We ran DFT-r2SCAN on Mg3Ag4Al2 (C2/m) and found that its bandwidth of hyperbolic dispersion is 0.00 eV and its interband ε2 averaged over 800–2500 nm is 33.

We ran DFT-r2SCAN on Cu₂LaCa (Amm2, orthorhombic) and found that its bandwidth of hyperbolic dispersion is 0.00 eV and its interband ε2 averaged over 800–2500 nm is 42.